First-principles data

formula & symmetry & functional & result \\
\hline
ThV2O6 & C2/m & r2SCAN+U & hole mass 14° off [101̄] 1.6 mₑ; hole mass 13° off [101] 3.0 mₑ; b-axis hole mass mh,b 4.4 mₑ \\
C₁₃H₁₀BrNO₂ & No. 2 & r2SCAN+rVV10 & density of states effective mass for electrons 5.2 mₑ; Nc at 300 K 3e+20 cm^-3; energy difference between the first and second conduction bands 0.01 eV; valence-band hole effective mass 4.6 mₑ; hole density-of-states effective mass 5.0 mₑ; hole effective density of states (Nv) at 300 K 2.8e+20 cm^-3 \\
CsTlSiTe₃ & No. 12 & r2SCAN+rVV10 & atomic volume 38.4 Å³/atom \\
Au₂InGa₃ & No. 115 & r2SCAN & Ga 4s PDOS per atom integrated over occupied states 1.3; band center ε_4s − EF of occupied Ga states -6.14 eV; Ga 4p PDOS per atom integrated over occupied states 2.0; band center ε_4p − EF of occupied Ga states -3.80 eV \\